First-principles data

Formula & Space group & System & observed & Theory & Remark & Result \\
\hline
Ni2Cu3 & I4/mmm & - & - & PBEsol & doubtful & density of electronic states g(E) within roughly 0.2 eV on either side of the Fermi level 0.796 states/eV per atom \\
boron phosphide & P6_3/mmc, #194 & 2D sheet, thickness of 2 layers & bulk BP (adamantine, F-43m): band gap 2.0 eV (300 K) & HSE06 & doubtful: the k-points may have missed a band edge, or a crossing of bands & theoretical bandgap 0.84 eV \\